Compound  System  Method  Remark  Result
thermal ALD of Rh on Rh(111) using RhCl3 and Si2H6  doses: 10 Pa for 2 s then 100 Pa for 10 s, with 5 s purges  a mean-field microkinetic model on r2SCAN+rVV10//rev-vdW-DF2 (worse than guessing on published processes)  this model missed its lab check; some by-products' volatility is assumed; the slab's lower magnetic state isn't used; self-limited growth, with solid Rh2Si favoured  net Rh deposition per ALD cycle at 300 °C 11 atoms/nm²
RhSi deposition by thermal ALD on (011)-oriented, silicon-terminated RhSi (isostructural with MnP, b < a < c) exposed to RhH(PF3)4 and then Si3H8 in each cycle  doses: 10 Pa for 2 s then 100 Pa for 10 s, with 5 s purges  a mean-field microkinetic model on r2SCAN+rVV10//rev-vdW-DF2 (worse than guessing on published processes)  this model missed its lab check; growth from the precursor alone may be false; no growth of RhSi, with solid SiP favoured; that may be false, as this functional puts deposition too far uphill; not yet steady  net Rh deposition per ALD cycle at 100 °C 0.00 atoms/nm²; net Si deposition per ALD cycle at 100 °C 0.00 atoms/nm²; net Rh deposition per ALD cycle at 300 °C 0.095 atoms/nm²; net Si deposition per ALD cycle at 300 °C 0.13 atoms/nm²